Simulation summary

| Formula | Case | Functional | Remark | 0/-1 transition level above the VBM of bixbyite In2O3 [eV] |
|---|---|---|---|---|
| C_O-H complex near the amorphous Al2O3/bixbyite In2O3(001) interface | distance to interface 1: 2.5 Å, bixbyite In2O3 side | hybrid DFT (HSE06) | one site in one model; a metastable level; this method missed its lab check | 2.26 |